Computed values

compound; system; functional; remark; energy of the solute at its most stable segregation site minus that at an interstitial site in bulk CuAl₂ [eV]
interstitial B at the Al-terminated θ-CuAl₂(001)/N-terminated WC-type TaN(0001) coincidence interface; one solute atom per 1.08 nm², matched at 3:15 surface cells, rotated by 15°, TaN strained by 0.1% and -3.7%; DFT-r2SCAN; "not checked against measurements; an idealized interface, with no sites tried inside the TaN"; -0.61